| Crystal | Space group | System | Method | Remark | Calculated band gap [eV] |
|---|---|---|---|---|---|
| monoclinic ZrSnNa2S4 | P2/m | at the lattice parameters of Na2SnZrSe4 | r²SCAN0 | - | 1.64 |
| InGa3P3Sb | P3m1 | +1.6% biaxial strain in the (11-20) plane, other dimensions held | HSEsol+SOC | doubtful: so small a gap may close between the k-points | 0.09 |